Computed values

compound & space group & theory & result \\
\hline
Mn$_{2}$GeSi (102) & P2$_{1}$, No. 4 & r2SCAN & work function 4.40 eV \\
MgPtSn & P6$_{3}$mc, No. 186 & r²SCAN, from the optical spectrum & plasma frequency of the conduction electrons 6.71 eV \\